Task: estimate the DFT-HSE06 result for the (110) surface of Zr3Ag5 (P4/mmm) (11.8 Å film).
Answer: density of electronic states g(E) within roughly 0.2 eV on either side of the Fermi level 0.492 states/eV per atom

Q: What does DFT-HSE06 give for Mg on the In site (next to 1 As and 3 Sb) in ordered In0.6Ga0.4As0.2Sb0.8 (P1, #1) (1 in 9) (remark: doubtful: it includes the strain energy of another functional's geometry)?
A: The substitutional energy is 0.3 eV.